Simulation summary

Crystal, System, Functional, Remark, ¹⁷O quadrupolar coupling constant C_Q [MHz]
amorphous form of InGaZnO4, "O atom (bonded to 2 In and 1 Ga; 3.69 Å from the defect) at an O vacancy holding one H (charge +1; as H on metal; the missing O was bonded to 3 In and 1 Ga; nearest metals In at 1.9 Å, In at 2.1 Å, Ga at 2.4 Å, In at 2.4 Å and Ga at 3.3 Å)", HSE06 on r2SCAN geometries, such values missed their lab check; a learned potential made the glass; includes a lasting rearrangement of the glass, 4.65